Simulation summary

crystal	space group	system	method	remark	result
amorphous phase of In-Ga-Zn-O with 1:2:1 cation stoichiometry	-	O atom (neighbours Ga at 1.81 Å (which has 4 O), In at 2.07 Å (4 O), In at 2.42 Å (6 O); 2.03 Å from the defect) at an O vacancy (charge +2; the missing O was bonded to 1 In and 2 Ga; nearest metals Ga at 2.0 Å, In at 2.4 Å, Ga at 3.0 Å, Ga at 3.1 Å and Ga at 3.2 Å), 1 eV broadening, energies calibrated against the measured ZnO peak	LAK with a full core hole on r2SCAN geometries	such values missed their lab check; a learned potential made the glass	onset of the O K-edge absorption (where the cross-section reaches 0.25 Mb) 531.07 eV; centroid of the O K-edge absorption (over 528 to 548 eV) 538.11 eV; peak energy of the O K-edge absorption (1st of 4 peaks) 532.9 eV; peak energy of the O K-edge absorption (2nd of 4 peaks) 535.7 eV; peak energy of the O K-edge absorption (3rd of 4 peaks) 538.6 eV; peak energy of the O K-edge absorption (4th of 4 peaks) 544.1 eV
scission of Al(C2H5)3F* into Al(C2H5)2F* and C2H5* on Al-terminated ZrAl3 (110) in the D0₂₃ (ZrAl3-type) structure	-	-	r2SCAN+rVV10//rev-vdW-DF2	the same calculation in rev-vdW-DF2 missed its lab check	activation barrier from the adsorbed reactant 0.62 eV
monoclinic IGZO	P2/m, no. 10	Mg-vacancy pair (Mg_Zn–V_Zn), ordered cations, spin moment of 1 μB in the +1 charge state and 0 μB in the 0 charge state	HSE06	one charge is never the lowest (negative U); such values missed their lab check	relaxation energy (charge +1, from the geometry of charge 0) 1.29 eV; Huang Rhys factor (charge +1, from the geometry of charge 0) 36; effective phonon energy (charge +1, along the +1/0 configuration coordinate) 32 meV; relaxation energy (charge 0, from the geometry of charge +1) 1.57 eV; Huang Rhys factor (charge 0, from the geometry of charge +1) 42; effective phonon energy (charge 0, along the +1/0 configuration coordinate) 34 meV
V_Ga near the HfO2/GaN(0001) interface	-	6.1 Å from interface 1 on the GaN side, GaN (0001) (Ga face) meets HfO2, 4 N bonded site, EF − E_VBM(GaN) = 0, elemental reference α-Ga	HISS	one site in one model; the defect moves or rebonds away from this site; a hybrid's energy for a metal is a doubtful reference; not checked against measurements	formation energy (charge +4) 3.47 eV; formation energy (charge +3) 4.22 eV; formation energy (charge +2) 5.66 eV
amorphous phase of In-Ga-Zn-O with 3:1:1 cation stoichiometry	-	In atom (bonded to 5 O; 3.66 Å from the defect) at an O vacancy (charge +2; the missing O was bonded to 2 In and 2 Zn; nearest metals Zn at 2.2 Å, In at 2.5 Å, Zn at 2.6 Å, In at 2.7 Å and Zn at 3.6 Å)	HSE06 on r2SCAN geometries	such values missed their lab check, which had only other elements; a learned potential made the glass	quadrupole coupling C_Q of ¹¹⁵In -230 MHz
cubic tungsten mononitride	Pm-3m, no. 221	Cl interstitial migration, kick-out configuration with Cl in place of N at the energy minimum, taken at the highest saddle for 3D migration, with 3 N and 2 W around Cl	r²SCAN	-	Bader charge of Cl -0.27 e; Bader volume of Cl 11.6 Å³
cubic ordered ZnSe0.25S0.75	P-43m, no. 215	W in an interstitial position (W_i), chemically ordered alloy	G0W0@r2SCAN + r2SCAN relaxation energies	a lower state may be missing; spin-orbit coupling matters here, and is left out; less sure for a partly filled d or f shell; the host's gap may be too narrow; not converged with the cell's size; not checked against measurements	transition level above valence band (+1/0) 2.69 eV
the reaction SiH3N(C(CH3)(NCH(CH3)2))(CH(CH3)2)* → SiH2N(C(CH3)(NCH(CH3)2))(CH(CH3)2)* + H* on Ni/Si-terminated NiSi(010) (axes b < a < c)	-	-	harmonic transition-state theory on optB88-vdW//rev-vdW-DF2	the same calculation in rev-vdW-DF2 missed its lab check on barriers	log10 of the backward rate constant in s⁻¹ (300 °C, per site at unit coverages) 5.7; log10 of the reaction probability per collision from the gas (300 °C) 0.0
amorphous HfF4	-	reaction Hf* + 4 F* + 4 H2(g) → Hf vacancy + HfH4(g) + 4 HF(g) at a top Hf atom (originally bonded to 6 F), 1.39 nm² cell	rev-vdW-DF2//r2SCAN+rVV10	r2SCAN+rVV10 missed its lab check on which materials etch; one site of one small amorphous model	overall reaction energy per atom removed 11.64 eV
pristine Pd(111)	-	surface Pd atom (bonded to H and 9 Pd; level with the adsorbate-free surface's top heavy atom; one of 4 alike) beside reacted H2 (split into 2 × H (on Pd)), coverage = 0.95/nm2	r2SCAN on r2SCAN+rVV10 geometries	other products may be lower	Bader charge of Pd (ground state) 0.01 e; Bader charge of Pd (with the core hole, counting its charge) 0.20 e
polar Pca2₁ phase of HfO2 with 12.5 cat.% Ti	-	(111) thin film, 0% epitaxial strain, one Hf28Ti4O64 SQS supercell, lowest unconstrained path found for ferroelectric switching of 32 f.u.	r2SCAN+rVV10	the saddle is unconfirmed	volume per cation site (at the transition state) 33.90 Å³; calculated band gap (at the transition state) 3.78 eV
antipolar orthorhombic (Pbca) ZrO2 with Zn on 3.12% of the cation sites and compensating vacancies on 1.56% of the O sites	-	clamped to the polar phase's (111) plane at +2% biaxial strain, in its own lowest orientation, one quasi-random Zr31ZnO63 cell	HSE06 on r2SCAN+rVV10 geometries	not checked against measurements	highest filled level relative to the polar Pca21 film's (aligned at the anions) -0.07 eV; lowest empty level relative to the polar Pca21 film's (aligned at the anions) -0.08 eV
zinc-blende CdS	F-43m	Bi on S's site	HSE06	not checked against measurements	emission width at 300 K (hole capture at charge -1) 0.35 eV
the gas-phase ligand exchange Ru(CH2CHCH2)2(cod) + Si2H6 → RuH(CH2CHCH2)(cod) + CH2CHCH2SiH2SiH3	-	cod: 1,5-cyclooctadiene	ωB97M-V//ωB97X-D3(BJ)	-	Eckart tunneling factor at the highest transition state (100 °C) 1; Eckart tunneling factor at the highest transition state (200 °C) 1; Eckart tunneling factor at the highest transition state (300 °C) 1; Eckart tunneling factor at the highest transition state (400 °C) 1
MgZn3Se4	P-43m	Re on Zn's site, an ordered alloy, with the pure elements as reservoirs	HSE06	a hybrid suits this metal reservoir poorly; not checked against measurements	formation energy with Fermi level in mid gap 4.37 eV; most stable charge with Fermi level in mid gap 1 e; formation energy with Fermi level at valence band top (charge +3) 2.28 eV; formation energy with Fermi level at valence band top (charge +2) 2.33 eV; formation energy with Fermi level at valence band top (charge +1) 3.05 eV; formation energy with Fermi level at valence band top (charge 0) 4.43 eV
one Br atom on free-standing pristine monolayer 1H-MoS2	-	-	r2SCAN+rVV10	r2SCAN+rVV10 missed the one such barrier measured; bonds of the sheet break open; new bonds form within the sheet; the top may be in a higher spin state; the atom probably desorbs more easily than it passes	barrier to pass through the sheet from where it lands 8.80 eV
the aqueous cleavage of the Si-O bond of SiF-O at a corner of the prism Si6O9, on the edge between its two triangles, whose other corners bear H (a cluster model of SiO2) by F⁻	-	3 further explicit waters, etchant at 1 mol/L, associative path	LC-ωPBE-D3(BJ)/SMD//B3LYP-D4	this method missed its lab check	Gibbs energy barrier at 25 °C (largest rise from the reactants or any minimum reached first) 54.5 kJ/mol; log10 of the Eyring rate per bond in s⁻¹ (25 °C, 1 mol/L of etchant) 3.2
NH3* + Cl* → NH2* + HCl* on Al-terminated Ni2Al3(10-11)	-	-	r2SCAN+rVV10//rev-vdW-DF2	not checked against measurements	reaction energy (each species adsorbed separately) 1.39 eV
rock-salt lead selenide	Fm-3m, no. 225	As in an interstitial position (As_i)	HSE06	a lower state may be missing; spin-orbit coupling matters here, and is left out; this method missed its lab check	transition level above valence band (+1/-1) 0.41 eV; transition level below conduction band (+1/-1) 0.31 eV
m-zirconia	-	Cl-F pair (Cl_O–F_O), charge +1, spin 1/2, on the O site with 3 Zr at a mean 2.09 Å and the O site with 3 Zr at a mean 2.09 Å, about C1 symmetry, nucleus: Zr with 7 O at 2.05 to 2.26 Å, 3.23 Å from the atom with the most spin	r2SCAN on HSE06 geometries	hardly checked against measurements for such a metal; the orbital term is left out, and may be large; the isotropic part lacks core polarization; in a test radical the isotropic part was over 25% off the all-electron value	axial ⁹¹Zr hyperfine coupling b (A∥ = a + 2b) -0.95 MHz
chlorinated alpha-Al2O3(0001), terminal Cl at 5.1 per nm² and bridging OH at 5.1 per nm²	-	reaction O-H* + ZrCl4 → O-ZrCl3* + HCl (first ligand exchange), calculated in a cell of 1.37 square nanometers	r2SCAN+rVV10	this method missed its lab check on barriers	activation barrier (from the adsorbed state) 1.97 eV; transition-state energy (relative to the separated reactants) 1.57 eV; reverse barrier (from an intermediate) 0.27 eV
uncovered (111) face of In2O3 in its bixbyite form	-	C atom (bonded to 3 H and C; C-C 1.51 Å) of intact adsorbed iPrOH, coverage = 0.56/nm2	r2SCAN+rVV10	-	shortest bond length C-H 1.09 Å; longest bond length C-H 1.10 Å; height above the adsorbate-free surface's top heavy atom 2.0 Å
wurtzite ZnO with Sc on 12.5% of the cation sites and compensating vacancies on 6.25% of the cation sites	-	stress-free, one quasi-random Zn39Sc6O48 cell, single domain	r2SCAN+rVV10	not checked against measurements	piezoelectric constant e33 1.68 C/m²; piezoelectric constant e31 -0.46 C/m²; piezoelectric constant e15 -0.36 C/m²; piezoelectric constant e31,f of a clamped film -1.56 C/m²
amorphous Ga-Zn oxide (Ga:Zn = 1:2)	-	O atom (bonded to 1 Ga and 2 Zn; 2.81 Å from the defect) at interstitial H (charge -1; as H on metal; nearest metals Zn at 1.7 Å, Zn at 1.7 Å, Zn at 2.6 Å, Ga at 2.7 Å and Zn at 2.7 Å)	HSE06 on r2SCAN geometries	such values missed their lab check; a learned potential made the glass; usually not the lowest form at this charge	quadrupole coupling C_Q of ¹⁷O 5.55 MHz